Formula  System  Method  Remark  Energy released on binding a free F atom, with the defect in charge state +1 both before and after [eV]  Eb vs. free F atom (EF = EV of Si0.75Ge0.25, positive when bound) [eV]  E_bind(F) (isolated-atom reference, exothermic positive, EF at midgap of Si0.75Ge0.25) [eV]
a regular Si-Si bond with added F near the interface of SiO2 on Si0.75Ge0.25(001) strained to Si  1.6 Å into the Si0.75Ge0.25 from interface 1  DFT-HSE06  one site in one model; not checked against measurements  5.30  4.18  3.73